Simulation summary

* (10$\bar{1}$0)-oriented AlN whose outermost Al atoms each carry one NH$_2$ and whose outermost N atoms each carry one H, surface N atom (bonded to 2 H and Al, and to Al of the adsorbate; donating 2 H bonds to N; level with the adsorbate-free surface's top heavy atom) beside the adsorbed product of the step N-AlMe2* + N2H4 → N-AlMe(NHNH2)* + CH4 (earlier: AlMe3 monomer binds at N-H and loses Me as CH4), adsorption density 1.08 nm⁻²: r2SCAN on r2SCAN+rVV10 geometries (remark: the product may have lower forms) Bader charge on N in the ground state -1.73 e, final-state Bader charge of N, including the core-hole charge -1.52 e
* the reaction AlH(CH3)2* → Al(CH3)2* + H* on Al-terminated γ-TiAl(110) precovered with 7.3 I per nm², 1.37 nm² cell: harmonic transition-state theory on optB88-vdW//rev-vdW-DF2 (remark: the same calculation in rev-vdW-DF2 missed its lab check on clean surfaces' barriers; the surface itself rearranges; the layer rearranges into a lower form than its reference; an adsorbed state may be short-lived; the layer has a lower arrangement that the search missed; counts from the reactant's rearranged layer; the search may have missed a lower arrangement of the layer; may include a further rebuilding of the surface; the barrier may be too low, as DFT didn't follow the whole path) log10 of the forward rate constant in s⁻¹ at 200 °C 8.4, log10 of the forward rate constant in s⁻¹ at 300 °C 9.1, log10 of the forward rate constant in s⁻¹ at 400 °C 9.6, log10 of the reverse rate constant in s⁻¹ at 300 °C, per site at unit coverages 2.3
* TiSi2 (space group Fddd), Ca migration by the vacancy mechanism, on Si's site, paired with a vacancy of Si, axes a < b < c, rich limits set by the pure elements or spontaneous vacancies, ignoring other compounds: optB86b-vdW on r2SCAN geometries (remark: the same calculation in r2SCAN missed its lab check; diffusion in real samples may be far faster) activation energy for diffusion including vacancy formation in the titanium-rich limit 2.05 eV, activation energy for diffusion including vacancy formation in the silicon-rich limit 2.88 eV
* wurtzite AlN with Ca on 16.7% of the cation sites and Ti on 16.7% of the cation sites, (0001) film at -2% biaxial strain, one quasi-random Al32Ca8Ti8N48 cell, uniform polarization reversal through the layered hexagonal structure: HSE06 on r2SCAN+rVV10 geometries (remark: not checked against measurements) polarization reversal barrier 479.6 meV per formula unit
* Si(100)-(2×1), with one F on each dimer atom, etch step (*Si)2(*SiF)SiF + NF3(g) → (*Si)(*SiF)SiF2 + *Si(NF2) (NF3 breaking the Si-Si back bond), 1.18 nm² cell: r2SCAN+rVV10 (remark: its k-points omit Γ, so the gap may be too wide) energy of the highest occupied state of the initial slab, referenced to vacuum -6.77 eV, lowest unoccupied orbital energy of the initial slab on the absolute vacuum scale -5.34 eV
* N_O near the a-HfO$_2$/a-InGa$_3$Zn$_2$O$_8$ interface, 0.6 Å from interface 1 in a-InGa$_3$Zn$_2$O$_8$, coordinated by 1 Ga, 1 Hf and 1 Zn: hybrid DFT (HSE06) (remark: one site in one model; the glass itself may hold the carrier; includes a wider rearrangement of the stack; not converged with the cell's size; this method missed its lab check; includes rebonding) mass-weighted distortion ΔQ (+1/-1) 25.6 amu^½ Å
* monoclinic O$_2$Zr, calcium dopant on a zirconium site neighboring a tantalum dopant on a zirconium site, charge -2, spin 1/2, about C1 symmetry, nucleus: O with 3 Zr at 2.10 to 2.31 Å and 1 Ta at 2.24 Å, 2.24 Å from the atom with the most spin: PBEsol on HSE06 geometries a$_{iso}$(¹⁷O) 0.75 MHz, ¹⁷O anisotropic hfi parameter (A∥ − a)/2 -3.41 MHz, quadrupolar coupling constant χ of oxygen-17 -1.20 MHz, net unpaired spin inside the atomic Voronoi polyhedron 0.038 electrons
* amorphous Ga-Zn-O with Ga:Zn = 1:5, O atom (neighbours Zn at 1.90 Å (which has 4 O), Zn at 1.94 Å (3 O), Zn at 2.01 Å (4 O), Zn at 2.06 Å (3 O); 2.82 Å from the defect) at an O vacancy (charge 0; the missing O was bonded to 4 Zn; nearest metals Zn at 1.5 Å, Zn at 1.7 Å, Zn at 2.0 Å, Zn at 2.1 Å and Zn at 2.8 Å): r2SCAN with a full core hole (remark: such values missed their lab check; a learned potential made the glass) oxygen K-edge absorption threshold shift ΔE relative to the same atom in the absence of the defect -0.26 eV, defect-induced shift of the same atom's O K-edge absorption centroid 0.00 eV
* bare cubic TaN(100), distorted, In atom (in Cl2In; bonded to 2 Cl, and to Ta of the surface) of reacted InCl3 (split into Cl2In (on Ta) and Cl (on Ta)), coverage 0.65 per nm²: r2SCAN+rVV10 (remark: the thin slab distorts; the surface is metastable, as it has a lower form; other products may be lower) length of the In–Cl bond 2.80 Å, In–Ta(surf) bond length 3.13 Å, height along the surface normal, measured from the adsorbate-free slab's topmost heavy atom 2.3 Å
* initially bare Ta(110), after adsorbing 13.0 Cl per nm², 0.92 nm² cell: rev-vdW-DF2//r2SCAN+rVV10 (remark: r2SCAN+rVV10 missed its lab check on level shifts) work function 4.04 eV, Φ(modified) − Φ(unmodified) -0.90 eV
* amorphous In-Ga oxide (In:Ga = 1:2), O atom (bonded to 1 In and 2 Ga; 3.71 Å from the defect) at an O vacancy holding one H (charge +1; as H on metal; the missing O was bonded to 1 In and 3 Ga; nearest metals Ga at 1.9 Å, Ga at 1.9 Å, Ga at 2.2 Å, In at 2.3 Å and Ga at 3.4 Å): DFT (r2SCAN) (remark: not checked against measurements; a learned potential made the glass; without the cell's charged background, about 0.2 eV higher per unit of positive charge; with the core hole its sign may differ) O 1s BE shift (initial state only) vs. mean O BE of the defect-free film 0.21 eV, initial-state chemical shift of the O 1s XPS binding energy from the same atom's defect-free value 0.24 eV
* 2 × 1 H-covered (001) surface of cubic 3C-SiC, reaction AlCH3(g) + H* → AlH(CH3)* (insertion in a surface bond) at a surface Si atom, lateral cell area of 1.52 nm²: rev-vdW-DF2//r2SCAN+rVV10 (remark: not checked against measurements) ΔE‡ (from the adsorbed state) 0.71 eV, transition-state energy relative to the separated reactants 0.26 eV, reverse activation energy 1.83 eV